Calculated properties

compound; space group; case; method; remark; top zone-centre optical mode [cm⁻¹]
Ni2Fe2Co3; R3m; -; MEAM (force field); without LO-TO splitting; 378
PtS; P42/mmc; -0.75% biaxial strain in the (001) plane; r2SCAN; without LO-TO splitting; 474
C8H6F3NO; P-1; at 4.5 GPa; rVV10; without LO-TO splitting; 3326
Al5SeP4; R-3m; -; PET-MAD-S 1.6 (machine-learned potential); without LO-TO splitting; 394
GaTi6N; R-3; -; MACE-MPA-0 (machine-learned potential); without LO-TO splitting; 505
Co7W; Fm-3m; -; r2SCAN; without LO-TO splitting; 267
Ni7Co3; Amm2; -; EAM (force field); without LO-TO splitting; 328
BaSrCdP2; Cmc21; -; SevenNet-l3i5 (machine-learned potential); without LO-TO splitting; 238
Fe2As2O7; P21/c; -; MACE-MPA-0 (machine-learned potential); "doubtful: it relaxed to a cell whose proportions differ from the given one's by over 8%; without LO-TO splitting"; 859
LiNa3O4; Amm2; -; PBEsol; without LO-TO splitting; 861
C3H12GaN; R3m; at 6 GPa; rVV10; without LO-TO splitting; 3074
MgHg4STe4; I-4m2; -; r2SCAN; without LO-TO splitting; 271
Pt5W; P4/mmm; -; MACE-MPA-0 (machine-learned potential); without LO-TO splitting; 162
Ga4InPAs4; R3m; -; PET-OMAD-S (machine-learned potential); without LO-TO splitting; 348
C14H14N4O4; P-1; at 4 GPa; rVV10; without LO-TO splitting; 3182
tetragonal TlS; I4/mcm; -; r2SCAN; without LO-TO splitting; 299
FeCoPd4Pt10; C2/m; -; EAM (force field); without LO-TO splitting; 219
Al5InAg; P4/mmm; -; PBEsol; without LO-TO splitting; 280
Hf2InYO7; Imma; -; PBEsol; without LO-TO splitting; 791
CaHg2Ge; Fm-3m; -; PBEsol; without LO-TO splitting; 170
Hg2Zn3SSe4; R3m; -; Stillinger-Weber (force field); without LO-TO splitting; 408
Co3CrLa2P4; P-4m2; -; MACE-MPA-0 (machine-learned potential); without LO-TO splitting; 312
In2BP2As; I-4m2; -; PET-OMat-S (machine-learned potential); without LO-TO splitting; 568
MgPbS2; I-42d; -; PET-MAD-S 1.6 (machine-learned potential); without LO-TO splitting; 337